Relaxed structures from a DFT study of these cases:
- HfCl4 adsorbed on a full inhibitor layer of octylphosphonic acid (bound by OctPO3H2 → PC8H18O3* + ½ H2; 5.7 per nm²) on bare Ru(0001)
- the reaction HfCl4 → HfCl3* + Cl* at a full inhibitor layer of octylphosphonic acid (bound by OctPO3H2 → PC8H18O3* + ½ H2; 5.7 per nm²) on bare Ru(0001)
- the reaction [C8H18O3P]* + HfCl4 → Cl* + [C8H18O3P]HfCl3* at a full inhibitor layer of octylphosphonic acid (bound by OctPO3H2 → PC8H18O3* + ½ H2; 5.7 per nm²) on bare Ru(0001)
- HfCl4 adsorbed on a full inhibitor layer of octylphosphonic acid (bound by OctPO3H2 → PC8H18O3* + ½ H2; 5.7 per nm²), less one molecule per cell, on bare Ru(0001)

They can include metastable forms and reference structures, such as a clean host or a free molecule. Learned potentials proposed many of the starting structures, and made any amorphous part.

A slab (C64H144O24P8Ru100), relaxed in r2SCAN+rVV10 with the first 50 atoms held:
340
Lattice="13.485 0 0 -6.7425 11.6784 0 0 0 35" pbc="T T F"
Ru 0 1.557 6
Ru 2.697 1.557 6
Ru 5.394 1.557 6
Ru 8.091 1.557 6
Ru 10.788 1.557 6
Ru -1.349 3.893 6
Ru 1.348 3.893 6
Ru 4.045 3.893 6
Ru 6.742 3.893 6
Ru 9.439 3.893 6
Ru -2.697 6.229 6
Ru 0 6.229 6
Ru 2.697 6.229 6
Ru 5.394 6.229 6
Ru 8.091 6.229 6
Ru -4.046 8.564 6
Ru -1.349 8.564 6
Ru 1.348 8.564 6
Ru 4.045 8.564 6
Ru 6.742 8.564 6
Ru -5.394 10.9 6
Ru -2.697 10.9 6
Ru 0 10.9 6
Ru 2.697 10.9 6
Ru 5.394 10.9 6
Ru 1.348 0.779 8.126
Ru 4.045 0.779 8.126
Ru 6.742 0.779 8.126
Ru 9.439 0.779 8.126
Ru 12.136 0.779 8.126
Ru 0 3.114 8.126
Ru 2.697 3.114 8.126
Ru 5.394 3.114 8.126
Ru 8.091 3.114 8.126
Ru 10.788 3.114 8.126
Ru -1.349 5.45 8.126
Ru 1.348 5.45 8.126
Ru 4.045 5.45 8.126
Ru 6.742 5.45 8.126
Ru 9.439 5.45 8.126
Ru -2.697 7.786 8.126
Ru 0 7.786 8.126
Ru 2.697 7.786 8.126
Ru 5.394 7.786 8.126
Ru 8.091 7.786 8.126
Ru -4.046 10.121 8.126
Ru -1.349 10.121 8.126
Ru 1.348 10.121 8.126
Ru 4.045 10.121 8.126
Ru 6.742 10.121 8.126
Ru 8.099 1.555 10.244
Ru -1.355 3.898 10.25
Ru 1.352 3.893 10.246
Ru -4.045 8.559 10.248
Ru -1.357 8.563 10.248
Ru -0.001 1.552 10.254
Ru 2.7 1.556 10.253
Ru 5.39 1.562 10.266
Ru 10.787 1.561 10.26
Ru 4.05 3.897 10.26
Ru 6.74 3.899 10.259
Ru 9.442 3.903 10.261
Ru -2.7 6.232 10.26
Ru -0.004 6.234 10.255
Ru 2.694 6.228 10.267
Ru 5.398 6.233 10.262
Ru 8.098 6.231 10.275
Ru 1.347 8.566 10.262
Ru 4.048 8.554 10.253
Ru 6.742 8.559 10.25
Ru -5.398 10.891 10.257
Ru -2.699 10.904 10.265
Ru 0.003 10.888 10.256
Ru 2.697 10.897 10.259
Ru 5.398 10.892 10.262
Ru 1.355 0.776 12.275
Ru 4.048 0.795 12.314
Ru 6.759 0.778 12.264
Ru 9.445 0.78 12.29
Ru 12.135 0.776 12.288
Ru 0.005 3.122 12.275
Ru 2.693 3.115 12.281
Ru 5.391 3.13 12.31
Ru 8.094 3.101 12.264
Ru 10.806 3.139 12.304
Ru 1.31 5.441 12.276
Ru -1.361 5.475 12.268
Ru 4.052 5.477 12.3
Ru 6.75 5.489 12.316
Ru 9.455 5.48 12.347
Ru -2.711 7.771 12.276
Ru -0.031 7.79 12.304
Ru 2.706 7.771 12.31
Ru 5.418 7.778 12.273
Ru 8.092 7.782 12.283
Ru -4.04 10.099 12.302
Ru -1.353 10.117 12.285
Ru 1.364 10.109 12.307
Ru 4.062 10.085 12.286
Ru 6.737 10.088 12.314
O 8.061 3.049 14.346
O -1.278 10.272 14.345
O 1.357 0.719 14.391
O 9.464 0.691 14.396
O 12.113 0.84 14.424
O 2.711 3.17 14.368
O 11.01 3.193 14.441
O 1.061 5.434 14.365
O 1.543 10.086 14.435
O 4.172 0.8 14.488
O 6.718 0.757 14.488
O 0 2.959 14.544
O 5.267 3.342 14.537
O 3.971 5.431 14.475
O 0.047 7.773 14.477
O -4.19 10.218 14.496
O 4.027 10.152 14.54
O 6.764 10.165 14.478
O 9.35 5.302 14.578
H 6.845 1.712 14.7
H 0.769 2.343 14.667
H 6.117 4.523 14.655
O 6.87 5.244 14.667
H 3.219 6.67 14.686
O 2.552 7.46 14.656
H 4.878 10.623 14.709
P 12.083 2.264 14.941
P 3.886 3.949 14.916
P -5.516 10.982 14.92
P 2.665 10.959 14.931
P -1.386 11.662 14.926
P 8.196 4.416 14.995
P 1.117 6.814 14.974
H -4.049 9.253 14.957
H -3.061 5.752 15.55
H -0.907 8.317 15.492
O -3.912 8.085 15.563
O -2.447 6.17 16.257
O -1.455 8.462 16.347
P -2.786 7.686 16.467
C 12.048 2.164 16.737
C 3.737 3.907 16.712
C 8.197 3.955 16.737
H -0.558 10.536 16.737
C -5.496 11.055 16.715
C 2.638 11.067 16.738
C -1.225 11.401 16.7
H 2.923 0.753 16.771
H 8.927 3.136 16.768
C 1.02 6.565 16.755
H 7.216 3.49 16.897
H 2.668 3.931 16.948
H 1.645 5.684 16.931
H 4.789 11.148 16.923
H 9.108 0.427 16.953
H 12.65 1.288 16.996
H 11.014 1.913 16.996
H 4.078 2.911 17.007
H -0.01 6.256 16.959
H -2.193 11.025 17.047
H 5.508 5.104 17.086
H -5.053 10.112 17.054
H 1.819 10.44 17.098
H 6.951 11.029 17.06
H 1.397 1.488 17.164
H 0.055 3.643 17.212
C 1.99 0.578 17.312
H 7.017 1.159 17.282
H 4.009 5.961 17.326
H -1.587 4.233 17.369
H 2.443 8.061 17.361
H 4.091 9.627 17.417
C -0.95 3.361 17.548
C 4.493 4.99 17.483
C 3.939 10.71 17.456
C 6.054 0.786 17.645
H 9.494 5.384 17.638
H 0.763 8.532 17.593
H 5.387 1.652 17.7
C 1.461 7.692 17.678
C 8.509 4.961 17.827
H 7.793 5.792 17.805
H -3.585 9.088 18.126
C -3.23 8.051 18.17
H -4.097 7.451 18.454
H 5.909 9.156 18.738
C 2.223 0.331 18.794
H -1.252 8.537 18.844
H 10.464 0.612 18.883
H 0.128 10.965 18.945
H -3.868 11.131 18.904
C 3.937 11.214 18.896
C 6.225 0.171 19.032
C -0.916 3 19.03
C 4.552 4.657 18.968
H 9.125 3.381 19.137
H 5.102 3.714 19.091
C 1.541 7.228 19.131
H 1.27 0.036 19.243
H -0.333 2.077 19.151
C 8.529 4.302 19.201
H 2.206 6.356 19.189
C -2.111 7.959 19.197
H 6.028 11.598 19.163
H 3.786 1.751 19.281
H 3.537 4.45 19.335
H -1.767 6.921 19.285
H 11.553 2.756 19.372
H 3.109 10.754 19.445
H -1.492 11.472 19.373
H 7.519 3.986 19.489
H 6.19 5.967 19.483
H 0.557 6.881 19.466
C 2.794 1.457 19.641
H 2.159 2.349 19.561
H 0.68 4.331 19.579
C 5.249 11 19.649
H 3.005 8.681 19.661
C 5.728 9.553 19.744
H 7.808 1.413 19.796
H 4.605 6.643 19.806
C -0.32 4.059 19.942
H -0.918 4.979 19.892
C 5.189 5.716 19.857
H 10.132 5.502 19.952
H 1.37 9.168 20.044
C 6.798 1.1 20.09
H 6.198 2.018 20.142
C 2.057 8.311 20.064
H -5.648 9.876 20.121
H 4.932 8.935 20.173
C 9.128 5.196 20.273
H 8.542 6.121 20.352
H -2.903 9.511 20.451
H 7.253 8.296 20.579
C -2.544 8.479 20.561
C 6.99 9.361 20.585
H 5.136 11.42 20.654
H -3.401 7.901 20.926
H 3.479 0.081 21.134
C 2.879 1.001 21.093
H -0.58 9.043 21.22
H 5.845 4.295 21.329
C 5.283 5.239 21.302
H 1.874 0.709 21.43
H 0.337 2.644 21.418
C -0.222 3.589 21.388
H 0.69 11.205 21.408
C 6.843 0.451 21.466
H 9.779 3.593 21.544
H 2.962 7.009 21.517
C 2.272 7.864 21.504
C 9.228 4.539 21.64
C -1.422 8.44 21.584
H 4.275 4.988 21.661
H -1.043 7.412 21.659
H 5.829 0.143 21.752
H 4.47 2.29 21.759
H -1.227 3.357 21.766
H 1.44 4.849 21.912
H 6.946 6.447 21.945
H 1.33 7.496 21.925
H 8.226 4.269 21.995
H 3.757 9.359 21.964
C 6.859 9.82 22.034
C 3.46 2.002 22.076
H 2.866 2.925 22.066
H 6.64 10.893 22.071
H 5.379 7.176 22.232
H 8.455 1.614 22.292
C 0.45 4.592 22.313
H -0.12 5.53 22.316
H -2.567 5.689 22.306
C 5.922 6.223 22.268
C 2.827 8.969 22.397
H 2.128 9.815 22.405
H -4.519 10.085 22.442
H 5.999 9.319 22.492
C 7.423 1.347 22.551
H 6.866 2.294 22.577
C 9.916 5.421 22.67
H 9.368 6.369 22.758
H 8.363 8.475 22.817
C -5.373 9.539 22.845
H -2.196 9.959 22.893
C -1.83 8.927 22.965
H -2.677 8.332 23.329
H 4.095 0.51 23.48
C 3.514 1.441 23.492
H 0.143 9.47 23.609
H 1.156 3.148 23.736
C 0.602 4.093 23.744
H 6.476 4.742 23.72
C 5.949 5.705 23.7
H 2.503 1.153 23.804
H 3.752 7.646 23.815
C 3.089 8.519 23.829
C 7.396 0.708 23.932
H -5.489 9.825 23.893
H 1.198 11.437 23.893
H 10.585 3.838 23.955
C 10.035 4.782 24.045
H 4.923 5.488 24.022
H -0.32 7.836 24.03
C -0.696 8.866 23.974
H 6.362 0.451 24.19
H 5.128 2.696 24.206
H -0.388 3.861 24.154
H 2.29 5.363 24.235
H 2.151 8.175 24.275
H 4.665 9.938 24.297
H 9.035 4.515 24.407
H 7.652 6.839 24.418
C 4.116 2.407 24.501
H 3.523 3.321 24.571
C 1.31 5.097 24.642
H -1.763 5.972 24.706
H 0.736 6.024 24.724
C 6.605 6.667 24.68
H 6.103 7.638 24.674
C 3.701 9.612 24.696
H 3.053 10.492 24.737
H 9.037 1.83 24.797
C 7.993 1.592 25.017
H 7.451 2.538 25.095
C -2.762 5.69 25.054
H -3.33 6.612 25.198
H -1.498 10.35 25.302
C -1.09 9.335 25.367
H 4.172 1.967 25.499
H 1.459 4.709 25.652
H 6.578 6.281 25.701
H -1.904 8.704 25.741
H 3.861 9.271 25.72
H 7.958 1.108 25.995
H -2.653 5.209 26.028
H 0.887 9.958 26.001
C 0.077 9.31 26.345
H 0.484 8.3 26.442
H -0.221 9.645 27.34

A slab (C64Cl4H144HfO24P8Ru100), relaxed in r2SCAN+rVV10 with the first 50 atoms held:
345
Lattice="13.485 0 0 -6.7425 11.6784 0 0 0 35" pbc="T T F"
Ru 0 1.557 6
Ru 2.697 1.557 6
Ru 5.394 1.557 6
Ru 8.091 1.557 6
Ru 10.788 1.557 6
Ru -1.349 3.893 6
Ru 1.348 3.893 6
Ru 4.045 3.893 6
Ru 6.742 3.893 6
Ru 9.439 3.893 6
Ru -2.697 6.229 6
Ru 0 6.229 6
Ru 2.697 6.229 6
Ru 5.394 6.229 6
Ru 8.091 6.229 6
Ru -4.046 8.564 6
Ru -1.349 8.564 6
Ru 1.348 8.564 6
Ru 4.045 8.564 6
Ru 6.742 8.564 6
Ru -5.394 10.9 6
Ru -2.697 10.9 6
Ru 0 10.9 6
Ru 2.697 10.9 6
Ru 5.394 10.9 6
Ru 1.348 0.779 8.126
Ru 4.045 0.779 8.126
Ru 6.742 0.779 8.126
Ru 9.439 0.779 8.126
Ru 12.136 0.779 8.126
Ru 0 3.114 8.126
Ru 2.697 3.114 8.126
Ru 5.394 3.114 8.126
Ru 8.091 3.114 8.126
Ru 10.788 3.114 8.126
Ru -1.349 5.45 8.126
Ru 1.348 5.45 8.126
Ru 4.045 5.45 8.126
Ru 6.742 5.45 8.126
Ru 9.439 5.45 8.126
Ru -2.697 7.786 8.126
Ru 0 7.786 8.126
Ru 2.697 7.786 8.126
Ru 5.394 7.786 8.126
Ru 8.091 7.786 8.126
Ru -4.046 10.121 8.126
Ru -1.349 10.121 8.126
Ru 1.348 10.121 8.126
Ru 4.045 10.121 8.126
Ru 6.742 10.121 8.126
Ru 8.11 1.552 10.244
Ru 1.347 3.894 10.247
Ru 5.392 6.226 10.247
Ru 4.04 8.561 10.249
Ru 6.746 8.561 10.228
Ru 10.795 1.549 10.264
Ru -0.004 1.551 10.268
Ru 2.693 1.552 10.256
Ru 5.393 1.566 10.26
Ru -1.353 3.901 10.266
Ru 4.048 3.892 10.252
Ru 6.744 3.891 10.255
Ru 9.448 3.897 10.26
Ru -2.691 6.233 10.286
Ru -0.012 6.228 10.273
Ru 2.693 6.224 10.255
Ru 8.105 6.227 10.259
Ru -4.035 8.57 10.269
Ru -1.356 8.56 10.27
Ru 1.342 8.562 10.264
Ru -5.397 10.903 10.263
Ru -2.697 10.904 10.262
Ru 0.004 10.888 10.253
Ru 2.696 10.894 10.259
Ru 5.398 10.899 10.263
Ru 12.14 0.742 12.32
Ru 1.341 0.776 12.305
Ru 4.063 0.807 12.298
Ru 6.768 0.785 12.251
Ru 9.459 0.754 12.3
Ru 0.012 3.116 12.279
Ru 2.694 3.118 12.269
Ru 5.39 3.133 12.307
Ru 8.097 3.097 12.265
Ru 10.794 3.088 12.288
Ru 1.337 5.447 12.282
Ru -1.358 5.452 12.343
Ru 4.053 5.469 12.284
Ru 6.75 5.454 12.279
Ru 9.438 5.455 12.32
Ru -2.716 7.795 12.321
Ru -0.009 7.793 12.31
Ru 2.71 7.777 12.286
Ru 5.405 7.787 12.262
Ru 8.097 7.794 12.263
Ru -1.341 10.135 12.285
Ru 1.353 10.102 12.308
Ru 4.056 10.101 12.275
Ru 6.742 10.078 12.284
Ru -4.042 10.158 12.307
O 2.723 3.198 14.325
Cl 6.634 8.454 14.275
O -1.246 10.332 14.348
O 9.458 0.601 14.427
O 1.337 0.815 14.449
O 10.896 2.983 14.372
O 8.028 3.081 14.364
O 1.29 5.499 14.383
O 6.784 0.815 14.466
O 4.256 0.883 14.451
O -0.01 3.138 14.524
O 6.814 5.293 14.528
O 9.298 5.343 14.473
O 3.995 5.479 14.472
O 0.124 7.782 14.475
O 1.391 10.077 14.483
O -4.008 10.404 14.538
O 5.254 3.394 14.581
H 6.06 4.564 14.604
O -1.365 5.186 14.649
O 2.696 7.526 14.639
H 6.988 1.773 14.67
H 3.349 6.638 14.655
H -3.624 9.138 14.734
H 0.339 2.24 14.767
O -3.293 8.121 14.816
H 3.409 8.972 14.842
P 5.431 0.055 14.905
P 3.861 3.988 14.921
P 8.146 4.497 14.932
O 3.809 9.899 14.91
Cl 12.124 0.512 15.022
P -1.433 3.699 15.013
P 1.241 6.881 14.973
P 2.457 10.956 15.06
P -4.844 11.41 15.337
H -2.104 5.832 15.546
H -0.753 8.447 15.575
Hf 5.708 10.049 16.078
O -5.896 10.502 16.07
P -2.71 7.828 16.218
O -2.573 6.324 16.404
O -1.344 8.54 16.404
H 3.393 1.169 16.499
C 3.54 3.927 16.693
C 8.024 4.164 16.694
C 1.103 6.699 16.746
H -0.375 10.729 16.732
C -1.171 11.469 16.676
C 2.584 0.519 16.803
C -1.635 3.399 16.782
H 7.06 3.64 16.767
H 2.449 3.97 16.77
H 12.101 2.342 16.92
H 8.78 3.393 16.87
H 10.762 3.45 16.886
H 0.058 6.413 16.869
H -2.052 10.885 16.932
C 2.328 11.046 16.855
H 3.822 2.929 17.028
H 1.689 5.818 17.01
Cl 5.223 7.914 17.042
H 1.289 10.803 17.075
H 1.358 2.254 17.209
H 3.823 5.967 17.21
H 2.888 10.186 17.238
H -3.976 9.492 17.31
H 8.836 1.449 17.394
H 5.261 5.023 17.395
H 0.909 8.751 17.381
H -3.751 11.406 17.434
H 10.489 0.876 17.511
H 5.146 1.748 17.538
H 8.791 7.912 17.481
C -3.742 8.448 17.525
H 0.589 0.734 17.625
C 1.539 1.265 17.639
H 6.819 1.269 17.638
C 4.177 4.996 17.552
H 7.414 6.048 17.576
C 9.452 0.594 17.683
C 5.796 0.887 17.708
H -1.119 5.298 17.668
C 1.422 7.843 17.7
H 2.498 8.048 17.695
C 8.115 5.229 17.775
H 9.122 5.65 17.779
C -1.004 4.241 17.885
H 0.069 4.037 17.969
Cl 5.511 10.845 18.34
C -3.069 8.307 18.89
H -2.091 8.803 18.864
C 3.881 4.867 19.042
C 9.221 0.194 19.143
C 5.539 0.318 19.101
C 1.993 1.371 19.097
H 10.705 4.134 19.078
C 7.816 4.59 19.128
H -2.871 7.247 19.088
H -0.128 7.296 19.069
C 0.956 7.46 19.101
H -2.241 11.644 19.15
H 2.882 2.009 19.18
H 8.392 3.658 19.208
C -1.704 3.955 19.208
H 6.761 4.286 19.164
H 2.8 4.733 19.198
H -0.586 11.098 19.235
H 8.143 0.094 19.307
H 2.887 10.865 19.275
H 2.301 0.371 19.428
H -1.608 2.892 19.446
H 4.353 3.96 19.442
H 1.395 6.489 19.364
H 3.87 6.98 19.41
H 5.436 6.245 19.564
H -0.001 1.243 19.818
H 0.627 2.88 19.789
C 4.376 6.09 19.801
H -4.077 9.957 19.838
C 0.888 1.846 20.029
C -3.893 8.891 20.027
H 0.812 9.422 20
H 10.895 1.113 20.13
H 5.161 2.167 20.142
H 8.605 8.416 20.059
H 6.825 1.627 20.24
H 9.429 2.08 20.211
C 1.278 8.451 20.211
H 2.36 8.635 20.241
C 9.808 1.052 20.252
C 5.786 1.273 20.259
C 8.136 5.461 20.332
H 9.2 5.737 20.311
H -1.497 5.833 20.253
H 7.576 6.402 20.271
C -1.201 4.785 20.382
H -0.104 4.79 20.397
C 4.208 6.045 21.31
H -2.199 9.205 21.305
C -3.184 8.722 21.361
C 1.214 1.749 21.517
H -2.988 7.653 21.529
H -0.286 7.814 21.543
H 4.433 0.32 21.633
C 9.479 0.427 21.604
C 5.491 0.617 21.601
H 3.079 2.858 21.593
C 7.82 4.764 21.647
H 3.147 5.941 21.567
C 0.805 7.931 21.564
H 4.268 8.179 21.57
H 3.12 11.076 21.613
H 8.389 0.335 21.695
H 1.689 0.781 21.727
H 8.367 3.812 21.689
C -1.718 4.261 21.713
H 10.669 4.256 21.702
H 6.757 4.494 21.665
H 4.702 5.152 21.715
H 1.205 6.919 21.71
H 5.831 7.406 21.669
H -0.677 11.362 21.674
H -1.421 3.211 21.815
H 1.636 3.839 21.766
C 4.781 7.294 21.97
H 0.276 1.747 22.086
C 2.084 2.879 22.057
H -4.134 10.35 22.399
H -4.926 8.801 22.624
C -3.942 9.28 22.555
H 0.762 9.79 22.667
C 10.015 1.161 22.824
H 11.112 1.195 22.784
C 5.806 1.489 22.808
H 6.852 1.822 22.759
H 9.681 2.207 22.809
H 5.199 2.403 22.772
H 7.604 6.54 22.843
C 1.198 8.786 22.76
H 2.286 8.933 22.765
C -1.227 5.038 22.926
H -0.129 5.078 22.915
C 8.152 5.59 22.88
H 9.218 5.856 22.869
H -1.563 6.082 22.861
C 4.693 7.307 23.49
C 2.217 2.835 23.575
H 4.775 9.463 23.704
H 3.944 4.14 23.77
H 3.645 7.205 23.796
H 6.343 8.673 23.828
H -2.19 9.554 23.761
H 2.741 1.916 23.867
H 2.398 4.968 23.895
H 5.212 6.429 23.892
C -3.179 9.087 23.857
H 1.212 2.76 24.01
H -2.993 8.015 24.011
C 9.571 0.505 24.125
C 5.568 0.769 24.129
H 1.171 7.146 24.143
H -0.324 8.046 24.083
C 0.765 8.163 24.082
C 5.285 8.575 24.089
H 3.146 11.135 24.122
H -0.563 11.536 24.149
H 4.527 0.427 24.171
H 8.475 0.48 24.151
H 8.383 3.931 24.225
C 2.927 4.048 24.158
C -1.695 4.433 24.242
H 10.694 4.391 24.248
H 6.765 4.592 24.184
C 7.825 4.875 24.184
H -1.359 3.391 24.294
H -4.103 10.714 24.913
C -3.88 9.654 25.082
H 2.987 3.997 25.247
H 5.207 8.589 25.178
H -4.848 9.157 25.209
C 5.88 1.627 25.347
H 6.923 1.954 25.338
C 1.201 8.958 25.303
H 2.29 9.047 25.343
H 0.792 9.972 25.281
C 10.098 1.197 25.373
H 11.191 1.197 25.388
H 9.771 2.239 25.415
H 5.255 2.523 25.363
C 8.136 5.719 25.411
H 9.194 5.999 25.435
H -1.544 6.234 25.441
H 7.552 6.643 25.404
C -1.201 5.196 25.462
H -0.108 5.215 25.495
H 0.869 8.485 26.229
H -2.081 10.002 26.237
H 9.751 0.701 26.281
H 5.708 1.083 26.278
H 7.911 5.188 26.338
C -3.045 9.496 26.345
H -1.557 4.745 26.391
H -2.839 8.441 26.546
H -3.546 9.911 27.221
